DFT results

According to DFT (PBEsol), HfAuGa (space group P6̄2m) has a C33 of 142.8 GPa, a C44 of 63.31 GPa, a VRH Poisson's ratio of 0.372, a polycrystalline P-wave velocity of 3.764 km/s, a polycrystalline transverse sound velocity of 1.701 km/s and a Θ_D (elastic) of 218.9 K.
At the r2SCAN meta-GGA level, CoIrGeSi₃ (space group R3m) shows a C33 of 216.9 GPa, a C44 of 77.48 GPa, a VRH Poisson's ratio of 0.343, a polycrystalline P-wave velocity of 5.576 km/s, a polycrystalline transverse sound velocity of 2.728 km/s and a Θ_D (elastic) of 375.1 K.